According to PBEsol on HSE06 geometries, Ag_{Si} in c-Si (charge 0, spin 1/2, about Cs symmetry, nucleus: Si with 4 Si at 2.35 to 2.37 Å, 2.35 Å from the atom with the most spin, mean of 2 alike) (remark: not the lowest state that a search found; not HSE06's ground state; may be spin-contaminated; sensitive to the k-mesh) has a N↑ − N↓ in the atom's Voronoi cell of -0.008 electrons.